bare Ru(0001), surface Ru atom (bonded to H and 9 Ru, and to C of the adsorbate; level with the adsorbate-free surface's top heavy atom; one of 2 alike) beside intact adsorbed NiCp2, coverage 0.99 per nm² / r2SCAN on r2SCAN+rVV10 geometries (remark: partly dissociated, with a bond stretched by over 18%) / ground-state Bader charge of Ru: 0.02 e / final-state Bader charge of Ru, including the core-hole charge: -0.26 e